DFT results

bare TiN(100) against amorphous Al2O3 terminated by 7.2 OH per nm², initial uptake of tricarbonyl(cycloheptatriene)molybdenum with no inhibitor, precursor supplied at 10 Pa by transition-state theory on rev-vdW-DF2//r2SCAN+rVV10 (no better than guessing on published processes) (remark: this method missed its lab check on sticking probabilities; first steps on ideal surfaces, not a film's selectivity; one patch of a glass that a learned potential made; the slab has a lower form; this approach missed its lab check on selectivity; uptake on TiN(100) may be too high) => log₁₀(r(TiN(100))/r(Al2O3)), T = 350 °C 7.6